Computed values

1. germanium diarsenide [Pa-3]: LDA (remark: without LO-TO splitting) top zone-centre optical mode 251 cm⁻¹
2. aluminum vanadate [F-43m], -1% biaxial strain in the (001) plane: LDA (remark: without LO-TO splitting) top zone-centre optical mode 1058 cm⁻¹
3. Sn2SSeTe2 [P3m1], -2% biaxial strain in the (0001) plane: r2SCAN+D3(BJ) (remark: without LO-TO splitting) top zone-centre optical mode 290 cm⁻¹
4. LuScGe2 [Amm2]: MACE-MPA-0 (machine-learned potential) (remark: without LO-TO splitting) top zone-centre optical mode 226 cm⁻¹
5. CsTl2InCl6 [R3]: HSE06 (remark: without LO-TO splitting) top zone-centre optical mode 263 cm⁻¹
6. palladium diantimonide [Fm-3m]: r2SCAN (remark: without LO-TO splitting) top zone-centre optical mode 115 cm⁻¹
7. Rh2PdSb [I4/mmm]: PBEsol (remark: without LO-TO splitting) top zone-centre optical mode 222 cm⁻¹
8. AgCuGa2O4 [P-6m2], -3.6% biaxial strain in the (0001) plane, other dimensions held: r2SCAN (remark: without LO-TO splitting) top zone-centre optical mode 789 cm⁻¹
9. RbLiZnF6 [P312]: HSE06 (remark: without LO-TO splitting) top zone-centre optical mode 472 cm⁻¹
10. Ni6CoSb [P-6m2]: PBEsol (remark: without LO-TO splitting) top zone-centre optical mode 290 cm⁻¹
11. gold(III) fluoride [P6_322]: r2SCAN (remark: without LO-TO splitting) top zone-centre optical mode 500 cm⁻¹
12. Mo2SSeTe2 [Pm]: r2SCAN+rVV10 (remark: without LO-TO splitting) top zone-centre optical mode 417 cm⁻¹
13. Pb4Se2STe [Pm]: LDA (remark: doubtful: it relaxed to a cell whose proportions differ from the given one's by over 8%; without LO-TO splitting) top zone-centre optical mode 195 cm⁻¹
14. BaRh2Sn [R-3m]: AM05 (remark: without LO-TO splitting) top zone-centre optical mode 217 cm⁻¹
15. Zn5S3Te2 [I-4m2]: r2SCAN (remark: without LO-TO splitting) top zone-centre optical mode 303 cm⁻¹
16. ZrSn2S3Se3 [P3m1], +0.5% biaxial strain in the (0001) plane: PET-OMat-S+D3(BJ) (machine-learned potential) (remark: without LO-TO splitting) top zone-centre optical mode 320 cm⁻¹